O_i in the interfacial region of SiO2 on Si(111), 0.7 Å into the Si from interface 2, bonded to 2 Si at charge 0, bonded to 2 Si at charge -2 / HISS (remark: one site in one model; one charge is only metastable; its rebonding leaves an atom further out short of a bond; the defect moves or rebonds away from this site; its depth differs with its charge; the same calculation in HSE06 missed its lab check) / E(0/-1) − EV, with EV of Si 3.75 eV / E(0/-2) − EV, with EV of Si 2.73 eV
Ge on Si's site near the interface of HfO2/SiO2 on Si(001), 0.7 Å into the amorphous SiO2 from interface 2, the first interface of SiO2 with HfO2, at a site bonded to 4 O / r²SCAN (remark: one site in one model; a metastable level in HSE06; includes a wider rearrangement of the stack; not converged with the cell's size; the same calculation in HSE06 missed its lab check) / E(0/-1) − EV, with EV of Si 0.31 eV